| Formula | Symmetry | System | Method | Remark | Result |
|---|---|---|---|---|---|
| Cu diffusion along the coincident-site Ir(111)/SiO2(0001) heterointerface (O-terminated α-quartz SiO2) | - | 13:4 supercell match, relative rotation 13.9°, with the strain (-0.4% and -0.4%) applied to SiO2 | r2SCAN | this method missed its lab check; an idealized interface | relative energy of substitutional Cu, referenced to the most stable Cu state there 0.06 eV; energy of substitutional Cu paired with an Ir-site vacancy, relative to the lowest-energy Cu state there 0.28 eV; interstitial or interstitialcy Cu defect energy, with the most stable Cu state there as zero 0.00 eV |
| SiO2-on-Si(001) system compressed by 1.5% along both in-plane axes | - | O atom (bonded to 2 Si at 1.64 to 1.68 Å with an angle of 135°; 3.0 Å from the defect's centre; 0.4 Å into the Si from the interface) at a Si vacancy (charge -1; spin moment 1 μB; 2.1 Å into the Si from the interface) in a stack | HSE06 ΔSCF | atoms' shifts narrowly missed their lab check; one small model of the interface; the mean of any spin-split line; includes this model's interface dipole | ΔE_B(O 1s) referenced to the average line position inside the a-SiO2 layer without the defect -2.22 eV |
| zinc-blende GaAs | F-43m | Ag on Ga's site, net spin 2 μB at charge 0 and 1 μB at charge -1 | r2SCAN | - | configuration coordinate displacement ΔQ for the 0/-1 transition 1.72 amu^½ Å; maximum atomic displacement between charge states 0 and -1 0.06 Å |
| reaction Ni(tmeda)Cl2* → Ni(CH3N(CH2)CH2CH2N(CH3)CH3)Cl2* + H* on Al/Ni-terminated NiAl(110) precovered with 5.5 C2H5 per nm² | - | 1.64 nm² cell, tmeda: tetramethylethylenediamine | RPBE//rev-vdW-DF2 | the layer has a lower arrangement that the search missed; the search may have missed a lower arrangement of the layer; the barrier may be too low, as DFT didn't follow the whole path; may be bound too weakly, as this method favours another spin; the reactant is unbound in this method, so this means little | reaction barrier measured from the adsorbed reactant 1.85 eV |
| HBr on the α-cristobalite SiO2(101) facet with 4.9 OCH3 moieties per nm² | - | molecular adsorbate, areal density 0.61 nm⁻² | HSE06-D3//r2SCAN+rVV10 | not checked against measurements; distant slab atoms move, so it may depend on the cell's size; at best metastable, as a reacted form is lower in r2SCAN+rVV10 | adsorption energy, defined as E(adsorbate/surface) − E(surface) − E(free adsorbate) -0.36 eV |
| Al3 Cu2 | P-3m1 | free-standing [0001] nanowire (d = 0.43 nm), longitudinal transport at 300 K, one 5-atom Al3Cu2 unit per period | PBEsol on rescaled r2SCAN geometries | not checked against measurements | G_ball 1.98 G₀; ballistic conductance per unit cross-sectional area 1.05 ×10¹⁵ S/m²; ballistic conductance per unit area normalised by its bulk value 1.84; CRTA conductivity divided by the bulk value at identical τ 1.04 |
| bond scission of adsorbed CF2 that gives CF* and F* on iridium (100) | - | - | harmonic transition-state theory on RPBE//rev-vdW-DF2 | - | 200 °C forward rate constant, log10(k/s⁻¹) 7.4; 300 °C forward rate constant, log10(k/s⁻¹) 8.4; 400 °C forward rate constant, log10(k/s⁻¹) 9.1; log10 of the reverse rate coefficient in s⁻¹ per surface site at 300 °C, for unit coverages of the reacting species 3.2 |
| anatase-phase TiO2/HfO2 superlattice with (100) interfaces | - | 3 and 1 cation planes in turn, stress-free, space group P21/m, the ideal anatase cell's axes, single domain at 0 K and fixed strain | PBEsol | the same calculation in r2SCAN+rVV10 missed its lab check | directionally averaged static relative permittivity ε_r 64.4; out-of-plane static relative permittivity 93.2; static k-value in the a direction 93.1; static dielectric constant along b 73.7; static dielectric tensor component ε_cc 26.5 |
| W_i in amorphous HfO2 | - | charge q = +2, E_F − E_VBM = E_g/2, mean of the per-cell minimum-energy sites | r2SCAN+rVV10 on r2SCAN geometries | not checked against measurements; a learned potential made the glass | solution energy relative to bulk W 2.32 eV; solution energy relative to a free W atom -6.04 eV |
| SiC | F-43m | in shear on (001) along [110], other stresses relaxed | r2SCAN | - | minimum acoustic wave modulus ρv_min² (24.5% shear strain) 57.4 GPa |
| missing oxygen atom in amorphous In-Ga-Zn oxide with In, Ga and Zn in the atomic ratio 5:1:3 | - | electron chemical potential at the CBM, ½O2 as the reservoir | HISS | a learned potential made the glass; not checked against measurements | sample-to-sample standard deviation of the lowest-energy-site formation energy, charge state +2 0.26 eV |
| Zn2SnO4 (P4122) with 6.25% of the Zn sites occupied by Zr (1.5×10²¹ cm⁻³) | - | neutral dopant in a periodic supercell, site coordinated by 6 O, undoped r2SCAN lattice parameters, site symmetry 2, without SOC | r2SCAN | not checked against measurements; another form is close in energy, and other methods may prefer it | E_F − E_CBM of the pure host at equal electron concentration with a homogeneous compensating background charge 1.934 eV |
| surface reaction W(CH3)6* → W(CH2)(CH3)5* + H* on silicon-terminated tetragonal WSi2(112) precovered with 4.8 CH3/nm² | - | A = 1.24 nm² | rev-vdW-DF2 | this method missed its lab check on clean surfaces' barriers; a lower path, on which other bonds change too, may exist; the clean surface's value is doubtful | coverage-induced shift of the transition-state energy from its clean-surface value, both relative to the gas phase 1.91 eV |
| an extra Ag atom in organosilicate glass (SiCOH) with one methyl group to each Si | - | Fermi level at mid-gap | PBEsol on r2SCAN geometries | not checked against measurements; the glass is a bond-switching model | most stable charge state 1 e |
| CH3CH(CH3)OH(ads) on Ru(0001) at a preadsorbed dmpd coverage of 1.3 nm⁻² | - | 1.59 nm² cell, dmpd: 2,4-dimethylpentadienyl | r2SCAN+rVV10//rev-vdW-DF2 | the same calculation in rev-vdW-DF2 missed its lab check on clean surfaces; the clean surface's cell may differ in width | adsorption energy relative to that on the clean surface (positive = destabilized) 0.18 eV |
| unfunctionalized AlN(10-10) | - | ordered monolayer of the phosphonic acid C12H27O3P (R-PO(OH)2 → RPO3H* + H*, R = dodecyl, H* on a surface anion), grafting density 3.24 molecules/nm², 1 per simulation cell | rev-vdW-DF2 | protons moved, so the layer isn't quite the equation's product | number of gauche torsions along the tails, N_g 0 per cell; ⟨N_bonds⟩ (molecule–surface) 2 per molecule; average length of the bonds between the molecule's oxygen and surface aluminum 1.75 Å |
| TiN(001)/monoclinic HfO2(010)/TiN(001) capacitor with excess oxygen (7.5 atoms/nm²) | - | added N atom (bonded to 1 N at 1.40 Å and 3 Ti at 2.04 to 2.16 Å; in the electrode's outer plane) at interstitial N (in the electrode's outer plane) in a stack | PBEsol ΔSCF on r2SCAN geometries | atoms' shifts narrowly missed their lab check; one small model of the interface; includes a wider rearrangement of the stack | N 1s BE (vs. E_F, calibrated to one measured line) 397.59 eV; ΔE_B(N 1s) relative to the electrode-interior average without the defect 0.30 eV; initial-state (IS) core-level shift ΔE_IS of N 1s, with the mean binding energy inside the electrode of the defect-free system taken as zero 0.04 eV; core-hole relaxation part of the N 1s chemical shift with respect to the average line inside the electrode in the pristine structure 0.26 eV |
| decomposition of AlH(CH3)2* to AlH(CH3)* + CH3* on Al-terminated Al3Ta(110) with an overlayer of 17.2 Al atoms nm⁻² | - | A = 1.4 nm² | r2SCAN+rVV10//rev-vdW-DF2 | this method puts whole depositions too far uphill; the surface itself rearranges | reaction energy at infinite separation of the adsorbed species 0.32 eV |
| amorphous Ga-Zn oxide (Ga:Zn = 1:2) | - | O atom (bonded to 1 Ga and 3 Zn; 2.63 Å from the defect) at an O vacancy (charge 0; the missing O was bonded to 1 Ga and 3 Zn; nearest metals Zn at 1.6 Å, Zn at 1.7 Å, Ga at 1.8 Å, Zn at 2.3 Å and Zn at 3.5 Å) | r2SCAN | not checked against measurements; a learned potential made the glass; with the core hole its sign may differ | initial-state O 1s binding energy relative to the average for oxygen in the defect-free film 0.70 eV; initial-state chemical shift of the O 1s XPS binding energy from the same atom's defect-free value 0.20 eV |
| niobium | Im-3m | Nb-site S impurity at the screw dislocation (b = 1/2⟨111⟩), 1/2⟨111⟩ dislocation, line along ⟨111⟩, one defect every 8.5 Å along the dislocation | RPBE on PBEsol geometries | the same calculation in r2SCAN missed its lab check in other metals | binding energy to the dislocation (positive = attractive) 0.86 eV |
| amorphous Ga-Zn-O with Ga:Zn = 2:1 | - | Zn atom (bonded to 4 O; 3.64 Å from the defect) at interstitial H (charge -1; as H on metal; nearest metals Ga at 1.5 Å, Ga at 2.6 Å, Ga at 2.8 Å, Ga at 3.1 Å and Zn at 3.1 Å) | LAK on r2SCAN geometries | such values missed their lab check; a learned potential made the glass; usually not the lowest form at this charge; includes a lasting rearrangement of the glass | ⁶⁷Zn quadrupolar coupling constant C_Q 11.8 MHz |
| nitrogen atom adsorbed on the clean (100) facet of ZrN | - | surface concentration 0.73E14 cm-2 | r2SCAN+rVV10 | - | net Bader charge of the adsorbate -1.42 e; work function shift upon adsorption 0.51 eV; unsigned net spin moment of the adsorbate by Hirshfeld population analysis 0.00 Bohr magnetons |
| all-amorphous Al2O3-on-SiO2 stack | - | O atom (bonded to 2 Al at 1.68 to 1.74 Å with an angle of 125°; 2.1 Å from the defect's centre; 1.7 Å into the amorphous Al2O3 from the interface) at an O vacancy (charge +2; 0.5 Å into the amorphous Al2O3 from the interface) in a stack | r2SCAN ΔSCF on HSE06 geometries | atoms' shifts narrowly missed their lab check; one small model of the interface; includes a wider rearrangement of the stack | ΔE_B(O 1s) referenced to the average line position inside the a-Al2O3 layer without the defect -0.98 eV |
| amorphous In-Ga-Zn-O (In:Ga:Zn = 2:3:1) | - | Ga atom (bonded to 4 O; 3.81 Å from the defect) at an O vacancy holding one H (charge -1; as H on metal; the missing O was bonded to 1 In, 2 Ga and 1 Zn; nearest metals In at 1.6 Å, Ga at 2.0 Å, Ga at 2.1 Å, Zn at 2.7 Å and Ga at 3.5 Å) | r2SCAN | such values missed their lab check; a learned potential made the glass; it may ionize in a larger cell; metals trap two of the electrons, and in HSE06 such forms are almost never as stable as charge +1 | ⁷¹Ga quadrupole coupling C_Q (eQV_zz/h) -15.1 MHz; EFG asymmetry parameter η 0.61 |